[LDA] LaGa4Al [Cmcm], (110) surface, 4.3 Å film (remark: doubtful: it includes the strain energy of another functional's geometry): γ_surf = 0.93 J m⁻²
[HSE06] CaCoF4 [#88], (101) face, slab thickness = 9.4 Å: γ_surf = 0.60 J m⁻²
[BEEF-vdW] BaCaZnIn [#216], (110) face, slab thickness = 13.9 Å (remark: doubtful: it includes the strain energy of another functional's geometry): γ_surf = 0.53 J m⁻²
[HSE06] AuAg2 [#71], (100) face, slab thickness = 8.5 Å (remark: doubtful: it includes the strain energy of another functional's geometry): γ_surf = 0.98 J m⁻²
[PBEsol] GaAlSb2 [I-42d], (110) surface, 13.0 Å film: γ_surf = 0.61 J m⁻²
[HSE06] WMo [#227], (111) face, slab thickness = 10.9 Å (remark: doubtful: it includes the strain energy of another functional's geometry): γ_surf = 3.83 J m⁻²
[r²SCAN] Pb3SSeTe [#11], (110) face, slab thickness = 7.7 Å: γ_surf = 0.25 J m⁻²
[r²SCAN] HfTiSiGe [#11], (010) face, slab thickness = 5.5 Å: γ_surf = 1.71 J m⁻²